Calculated properties

rev-vdW-DF2 gives Si2H6(ads) → SiH3SiH2(ads) + H(ads) on Rh(111) with 1.3 nm⁻² of preadsorbed hexafluoroacetylacetonate (1.57 nm² cell, hfac: hexafluoroacetylacetonate) (remark: this method missed its lab check on clean surfaces' barriers; no saddle was found on the path; further bonds break past the saddle) a height of the proposed path's energy maximum above the individually adsorbed products of 3.05 eV and an apparent barrier along the proposed path, referenced to the gas-phase reactant of -0.20 eV.
optB88-vdW//rev-vdW-DF2 gives SiH4* → SiH3* + H* over Si-terminated NbSi2(10-12) in the presence of 7.8 CH3O per nm² (1.53 nm² cell) (remark: the same calculation in rev-vdW-DF2 missed its lab check on clean surfaces' barriers; the surface itself rearranges; the layer rearranges into a higher form than its reference, and a lower one may exist; no saddle was found on the path) a height of the proposed path's energy maximum above the individually adsorbed products of 0.39 eV and an apparent barrier along the proposed path, referenced to the gas-phase reactant of 0.48 eV.
rev-vdW-DF2 predicts that the reaction H2O2* → 2 OH* on Mo(110) precovered with 1.1 PhMe per nm² (1.75 nm² cell) (remark: this method missed its lab check on clean surfaces' barriers; a lower path, on which other bonds change too, may exist; no saddle, as the path falls straight to the products; a reactant or product has no intact minimum) has a height of the proposed path's energy maximum above the individually adsorbed products of 5.16 eV and an apparent barrier along the proposed path, referenced to the gas-phase reactant of -0.99 eV.
optB88-vdW//rev-vdW-DF2 gives the reaction H2* → 2 H* on Ru(0001) precovered with 3.1 Me-amd per nm² (1.59 nm² cell, Me-amd: N,N'-dimethylacetamidinate) (remark: the same calculation in rev-vdW-DF2 missed its lab check on clean surfaces' barriers; no saddle was found on the path) a height of the proposed path's energy maximum above the individually adsorbed products of 0.82 eV and an apparent barrier along the proposed path, referenced to the gas-phase reactant of -0.22 eV.